crystal; symmetry; case; theory; result
Ti2CuAl5; #47; spin-orbit: if heavy; r²SCAN; r2SCAN resistivity of a square wire of width 8 nm at 300 K, including any spin-orbit correction 20.1 micro-ohm cm
Ca2Zr2N3; R-3m; spin-orbit: if heavy; r²SCAN; r2SCAN resistivity of a square wire of width 8 nm at 300 K, including any spin-orbit correction 22.9 micro-ohm cm
NiCu2Zn; I4/mmm; spin-orbit: if heavy; r²SCAN; r2SCAN resistivity of a square wire of width 8 nm at 300 K, including any spin-orbit correction 11.9 micro-ohm cm
Zr3Zn4Al5; #47; spin-orbit: if heavy; r²SCAN; r2SCAN resistivity of a square wire of width 8 nm at 300 K, including any spin-orbit correction 25.9 micro-ohm cm
ScZr3Ru4; R-3m; -; r²SCAN; "r2SCAN resistivity of a square wire of width 8 nm at 300 K, including any spin-orbit correction 22.3 micro-ohm cm; Drude relaxation time at 300 K 43.5 fs; Ziman resistivity ρ_e-ph at T = 77 K (r²SCAN plus SOC correction, if any) 0.56 micro-ohm cm; r2SCAN plasma frequency 5.19 eV; temperature coefficient of the phonon-limited resistivity at 300 K (r2SCAN, with any spin-orbit correction) 0.370 % per K; maximum-to-minimum directional resistivity ratio from r2SCAN with any spin-orbit coupling correction 1.00"
KNi2In9; #191; spin-orbit: if heavy; r²SCAN; r2SCAN resistivity of a square wire of width 8 nm at 300 K, including any spin-orbit correction 29.3 micro-ohm cm
LiSrAl2; #63; spin-orbit: if heavy; r²SCAN; r2SCAN resistivity of a square wire of width 8 nm at 300 K, including any spin-orbit correction 52.4 micro-ohm cm
BaMgAg4; #65; spin-orbit: if heavy; r²SCAN; r2SCAN resistivity of a square wire of width 8 nm at 300 K, including any spin-orbit correction 16.0 micro-ohm cm
Sc3RuC4; #12; spin-orbit: if heavy; r²SCAN; r2SCAN resistivity of a square wire of width 8 nm at 300 K, including any spin-orbit correction 40.4 micro-ohm cm
Nb2CH; #164; spin-orbit: if heavy; r²SCAN; r2SCAN resistivity of a square wire of width 8 nm at 300 K, including any spin-orbit correction 23.4 micro-ohm cm
Sc3BeB5; P-62m; spin-orbit: if heavy; r²SCAN; r2SCAN resistivity of a square wire of width 8 nm at 300 K, including any spin-orbit correction 26.6 micro-ohm cm
LiCa2Mg3; #194; spin-orbit: if heavy; r²SCAN; "r2SCAN resistivity of a square wire of width 8 nm at 300 K, including any spin-orbit correction 23.9 micro-ohm cm; density × phonon-limited electrical resistivity at 300 K 18.5 μΩ cm g/cm³"
TiNbVB6; P-6m2; spin-orbit: if heavy; r²SCAN; r2SCAN resistivity of a square wire of width 8 nm at 300 K, including any spin-orbit correction 19.3 micro-ohm cm
Ti2CN; #166; spin-orbit: if heavy; r²SCAN; r2SCAN resistivity of a square wire of width 8 nm at 300 K, including any spin-orbit correction 24.2 micro-ohm cm
Ni2AsSe; P-6m2; spin-orbit: if heavy; r²SCAN; r2SCAN resistivity of a square wire of width 8 nm at 300 K, including any spin-orbit correction 36.0 micro-ohm cm
BaAg4Zn; P-6m2; spin-orbit: if heavy; r²SCAN; r2SCAN resistivity of a square wire of width 8 nm at 300 K, including any spin-orbit correction 13.7 micro-ohm cm
Nb3GaC; #63; -; r²SCAN; "r2SCAN resistivity of a square wire of width 8 nm at 300 K, including any spin-orbit correction 50.9 micro-ohm cm; Drude momentum relaxation time of electrons at 300 K in r2SCAN, with any spin-orbit coupling correction included 9.0 fs; Ziman resistivity ρ_e-ph at T = 77 K (r²SCAN plus SOC correction, if any) 6.24 micro-ohm cm; bare plasma frequency from the r2SCAN functional, after any correction for spin-orbit effects 3.34 eV; temperature coefficient of the phonon-limited resistivity at 300 K (r2SCAN, with any spin-orbit correction) 0.390 % per K; maximum-to-minimum directional resistivity ratio from r2SCAN with any spin-orbit coupling correction 2.26"
Sc7B8O3; #164; spin-orbit: if heavy; r²SCAN; r2SCAN resistivity of a square wire of width 8 nm at 300 K, including any spin-orbit correction 41.8 micro-ohm cm
YSc2Al9; P63/mmc; -; r²SCAN; "r2SCAN resistivity of a square wire of width 8 nm at 300 K, including any spin-orbit correction 37.4 micro-ohm cm; Drude momentum relaxation time of electrons at 300 K in r2SCAN, with any spin-orbit coupling correction included 15.4 fs; Ziman resistivity ρ_e-ph at T = 77 K (r²SCAN plus SOC correction, if any) 1.85 micro-ohm cm; bare plasma frequency from the r2SCAN functional, after any correction for spin-orbit effects 4.06 eV; temperature coefficient of the phonon-limited resistivity at 300 K (r2SCAN, with any spin-orbit correction) 0.397 % per K; maximum-to-minimum directional resistivity ratio from r2SCAN with any spin-orbit coupling correction 1.09"
VN; P63/mmc; spin-orbit: if heavy; r²SCAN; r2SCAN resistivity of a square wire of width 8 nm at 300 K, including any spin-orbit correction 33.1 micro-ohm cm
Ti2GaB2; #187; spin-orbit: if heavy; r²SCAN; r2SCAN resistivity of a square wire of width 8 nm at 300 K, including any spin-orbit correction 24.9 micro-ohm cm
Sc3CS2; #12; spin-orbit: if heavy; r²SCAN; r2SCAN resistivity of a square wire of width 8 nm at 300 K, including any spin-orbit correction 38.4 micro-ohm cm
YGa2; P6/mmm; spin-orbit: if heavy; r²SCAN; r2SCAN resistivity of a square wire of width 8 nm at 300 K, including any spin-orbit correction 37.7 micro-ohm cm
Ti5Ge3; #193; -; r²SCAN; "r2SCAN resistivity of a square wire of width 8 nm at 300 K, including any spin-orbit correction 45.0 micro-ohm cm; Drude momentum relaxation time of electrons at 300 K in r2SCAN, with any spin-orbit coupling correction included 15.4 fs; Ziman resistivity ρ_e-ph at T = 77 K (r²SCAN plus SOC correction, if any) 6.81 micro-ohm cm; bare plasma frequency from the r2SCAN functional, after any correction for spin-orbit effects 2.38 eV; temperature coefficient of the phonon-limited resistivity at 300 K (r2SCAN, with any spin-orbit correction) 0.381 % per K; maximum-to-minimum directional resistivity ratio from r2SCAN with any spin-orbit coupling correction 2.09"
CaSc4B4ON2; P-3m1; spin-orbit: if heavy; r²SCAN; r2SCAN resistivity of a square wire of width 8 nm at 300 K, including any spin-orbit correction 28.8 micro-ohm cm
Sc4GaS3; #221; spin-orbit: if heavy; r²SCAN; r2SCAN resistivity of a square wire of width 8 nm at 300 K, including any spin-orbit correction 50.1 micro-ohm cm
Sc3TcC4; #71; spin-orbit: if heavy; r²SCAN; r2SCAN resistivity of a square wire of width 8 nm at 300 K, including any spin-orbit correction 35.4 micro-ohm cm
Cu7Zn2Al; Cmmm; -; r²SCAN; "r2SCAN resistivity of a square wire of width 8 nm at 300 K, including any spin-orbit correction 12.7 micro-ohm cm; Drude momentum relaxation time of electrons at 300 K in r2SCAN, with any spin-orbit coupling correction included 16.5 fs; Ziman resistivity ρ_e-ph at T = 77 K (r²SCAN plus SOC correction, if any) 0.69 micro-ohm cm; bare plasma frequency from the r2SCAN functional, after any correction for spin-orbit effects 8.45 eV; temperature coefficient of the phonon-limited resistivity at 300 K (r2SCAN, with any spin-orbit correction) 0.359 % per K; maximum-to-minimum directional resistivity ratio from r2SCAN with any spin-orbit coupling correction 1.31"
Li5B6C6; #162; spin-orbit: if heavy; r²SCAN; r2SCAN resistivity of a square wire of width 8 nm at 300 K, including any spin-orbit correction 36.7 micro-ohm cm
Na3MgAs; #129; spin-orbit: if heavy; r²SCAN; r2SCAN resistivity of a square wire of width 8 nm at 300 K, including any spin-orbit correction 31.7 micro-ohm cm
ScTi4N4; #87; spin-orbit: if heavy; r²SCAN; r2SCAN resistivity of a square wire of width 8 nm at 300 K, including any spin-orbit correction 26.8 micro-ohm cm
Mg2AgIn; #123; spin-orbit: if heavy; r²SCAN; r2SCAN resistivity of a square wire of width 8 nm at 300 K, including any spin-orbit correction 13.8 micro-ohm cm